{"compound": "TaSn₃S₈", "space_group": "C2/m", "system": "substitutional As impurity at the S site (As_S) (site 3 of 4), 1 in 24", "method": "rVV10", "density of electronic states g(E) within roughly 0.4 eV on either side of the Fermi level [states/eV per atom]": 0.193}
{"compound": "Hf₃Ti₄N₇", "space_group": "R3m", "system": "substitutional O impurity at the N site (O_N) (site 1 of 7), 14.3% O", "method": "HSE", "density of electronic states g(E) within roughly 0.4 eV on either side of the Fermi level [states/eV per atom]": 0.334}